Calculated properties

Calculations on the reaction MoCl5 → MoCl4* + Cl* at a full inhibitor layer of octylphosphonic acid (bound by OctPO3H2 → PC8H18O3* + ½ H2; 5.4 per nm²), less one molecule per cell, on clean W(110) (1.48 nm² cell, gas at 10 Pa) with transition-state theory on rev-vdW-DF2//r2SCAN+rVV10 (remark: not checked against measurements; an inhibitor lifts off the surface, over an unknown barrier; from a constrained structure, not a true saddle; includes a rearrangement of the surface; other bonds change too; the inhibitors move aside, over an unknown barrier; the reference layer relaxed to a lower form; the top may be a constrained point on the way into the layer; the top may be too high; with estimated vibrations) yield a log10 of the rate constant of the reverse reaction in s⁻¹ at 400 °C of -9.6 and a log10 of the reaction probability per impingement at T = 400 °C of -5.8.
Calculations on the reaction O-H* + hexyne → O-(hexyne·H)* (hexyne = 3-hexyne) on disordered RuO2 layer on Ru(0001), with 3.8 OH per nm² (a model of ruthenium's native oxide) (1.57 nm² cell) with rev-vdW-DF2//r2SCAN+rVV10 (remark: r2SCAN+rVV10 missed its lab check on barriers; a structure isn't fully relaxed; its electronic state is in doubt; one patch of a glass that a learned potential made; other bonds change too; the path was followed in a higher electronic state) yield an activation barrier relative to the adsorbed state of 1.44 eV, an energy of the transition state with respect to the separated reactants of 0.43 eV and a largest barrier from any local minimum along the path of 1.65 eV.
Calculations on the reaction MoCl5 → MoCl4* + Cl* at a full inhibitor layer of trimethoxy(phenyl)silane (bound by SiPh(OMe)3 + H* → SiC8H11O2* + CH4O; 1.8 per nm²) on a-Al2O3 (7.2 OH/nm²) (1.11 nm² cell) with rev-vdW-DF2//r2SCAN+rVV10 (remark: not checked against measurements; in the adsorbed product the ligand only bridges to the surface; one patch of a glass that a learned potential made; the slab has a lower form) yield a ΔE, separated reactants → adsorbed products of -0.84 eV.
With transition-state theory on r2SCAN+rVV10, we obtain for (1,3-cyclohexadiene)(methylcyclopentadienyl)iridium adsorbed on a-SiO2 (4.1 OH/nm²) (1.45 nm² cell) (remark: not checked against measurements; one patch of a glass that a learned potential made; the slab has a lower form) an Arrhenius activation energy Ea,des for desorption of the intact molecule, T = 250 °C of 1.01 eV, a log10 of the frequency factor for molecular desorption in s⁻¹ at 250 °C of 17.9, a log10 of the rate constant for non-dissociative desorption in s⁻¹ at 150 °C of 5.9, a log10 of the rate constant for non-dissociative desorption in s⁻¹ at 250 °C of 8.2, a log10 of the rate constant for non-dissociative desorption in s⁻¹ at 350 °C of 9.8 and a log10 of the rate constant for non-dissociative desorption in s⁻¹ at 450 °C of 10.9.
Calculations on the reaction [C8H17S]* + Hf(NMe2)4 → NMe2* + [C8H17S]Hf(NMe2)3 (Hf(NMe2)4 = tetrakis(dimethylamido)hafnium) at a full inhibitor layer of 1-octanethiol (bound by OctSH → C8H17S* + ½ H2; 5.7 per nm²), less one molecule per cell, on bare Ru(0001) (1.57 nm² cell, gas at 10 Pa) with transition-state theory on rev-vdW-DF2//r2SCAN+rVV10 (remark: not checked against measurements; from a constrained structure, not a true saddle; the reference layer relaxed to a lower form; with estimated vibrations) yield a common logarithm of the forward reaction rate coefficient (per second, from the adsorbed state) at 250 °C of -38.2.
With rev-vdW-DF2//r2SCAN+rVV10, we obtain for trimethylindium adsorbed on a full inhibitor layer of butanethiol (bound by BuSH → C4H9S* + ½ H2; 5.6 per nm²), less one molecule per cell, on bare TiN(100) slab (1.78 nm² cell) (remark: not checked against measurements; its electronic state is in doubt; the reference layer relaxed to a lower form) a molecular E_ads, negative for exothermic adsorption of -0.39 eV.
With transition-state theory on optB88-vdW//r2SCAN+rVV10, we obtain for the reaction Ru(PhEt)(Et-chd) → Ru(PhEt)* + Et-chd* (Ru(PhEt)(Et-chd) = (1-ethyl-1,4-cyclohexadiene)(ethylbenzene)ruthenium) on clean Cu(111) (1.48 nm² cell, gas at 10 Pa) (remark: r2SCAN+rVV10 missed its lab check on sticking probabilities; a by-product's leaving isn't counted; a higher saddle may lie on the way; its electronic state is in doubt; the path was followed in a higher electronic state; the product can fall back, so it assumes a further step that takes 1 s; the saddle covers only part of the step; the saddle may be that of another motion) a log10 of the net rate per site in s⁻¹ at 150 °C, for this reaction in the absence of competing ones of 2.8, a log10 of the net rate per site in s⁻¹ at 250 °C, for this reaction in the absence of competing ones of 2.4, a log10 of the net rate per site in s⁻¹ at 350 °C, for this reaction in the absence of competing ones of 1.2 and a log10 of the net rate per site in s⁻¹ at 450 °C, for this reaction in the absence of competing ones of -0.6.
With r2SCAN+rVV10, we obtain for the reaction Ru(dmbd)(CO)3 → Ru(dmbd)(CO)2* + CO (Ru(dmbd)(CO)3 = tricarbonyl(2,3-dimethylbutadiene)ruthenium) on chlorinated (-111) face of monoclinic-phase HfO2 with 2.3 singly coordinated and 6.9 bridging Cl ligands per nm² (1.31 nm² cell) (remark: this method missed its lab check on barriers; includes the strain of a crowded layer) an activation barrier relative to the adsorbed state of 1.74 eV and an energy of the transition state with respect to the separated reactants of 1.12 eV.
With optB88-vdW//r2SCAN+rVV10, we obtain for the reaction O-H* + HfCp(NMe2)3 → O-Hf(C5H5)(NMe2)2* + HNMe2 (HfCp(NMe2)3 = (cyclopentadienyl)tris(dimethylamido)hafnium) on hydroxylated hexagonal La2O3(0001) (10.0 OH/nm²) (1.20 nm² cell) (remark: not checked against measurements; the slab has a lower form; the surface has many forms, and lower ones may exist) a ΔE, separated reactants → adsorbed products of -1.94 eV, an E(separated products) − E(separated reactants) of -1.79 eV and an energy of desorption of the volatile product of 0.15 eV.
Calculations on the reaction HfCl4 → HfCl3* + Cl* at a full inhibitor layer of ethanol (bound by EtOH → C2H5O* + ½ H2; 7.8 per nm²) on distorted cubic TaN(100), bare (1.54 nm² cell, gas at 10 Pa) with transition-state theory on rev-vdW-DF2//r2SCAN+rVV10 (remark: not checked against measurements; from a constrained structure, not a true saddle; its electronic state is in doubt; the ideal slab's distortion is peculiar to this cell; with estimated vibrations) yield an Arrhenius activation energy of the surface reaction starting from the adsorbed state at 250 °C of 3.78 eV, a common logarithm of the forward reaction rate coefficient (per second, from the adsorbed state) at 250 °C of -24.8 and a log10 of the reaction probability per impingement at T = 250 °C of -39.3.
With transition-state theory on optB88-vdW//r2SCAN+rVV10, we obtain for the reaction [C4H10O3Si]H* + MoCl5 → [C4H10O3Si]MoCl4* + HCl at a full inhibitor layer of butyltrihydroxysilane (bound by Si(nBu)(OH)3 + NH2* → SiC4H11O3* + NH3; 3.4 per nm²) on amorphous Si3N4 with 4.3×10¹⁴ cm⁻² NH2 and 4.3×10¹⁴ cm⁻² NH (1.16 nm² cell, gas at 10 Pa) (remark: not checked against measurements; from a constrained structure, not a true saddle; its edge-sharing tetrahedra may be unusually reactive; its electronic state is in doubt; one patch of a glass that a learned potential made; the slab has a lower form; with estimated vibrations) a log10 of the net rate per site in s⁻¹ at 250 °C, for this reaction in the absence of competing ones of -3.7, a log10 of the net rate per site in s⁻¹ at 400 °C, for this reaction in the absence of competing ones of -3.3 and a log10 of the net rate per site in s⁻¹ at 550 °C, for this reaction in the absence of competing ones of -3.1.
Calculations on the reaction [C6H6N]* + MoO2Cl2 → Cl* + [C6H6N]MoO2Cl at a full inhibitor layer of aniline (bound by aniline → C6H6N* + ½ H2; 3.9 per nm²), less one molecule per cell, on Mo(110), with half a layer of O in threefold hollows (2×1) (1.82 nm² cell, gas at 10 Pa) with transition-state theory on optB88-vdW//r2SCAN+rVV10 (remark: not checked against measurements; a lower path may exist; from a constrained structure, not a true saddle; the top may be a constrained point on the way into the layer; with estimated vibrations) yield an Arrhenius activation energy of the surface reaction starting from the adsorbed state at 400 °C of 1.53 eV, a common logarithm of the forward reaction rate coefficient (per second, from the adsorbed state) at 400 °C of 2.1 and a log10 of the reaction probability per impingement at T = 400 °C of -3.2.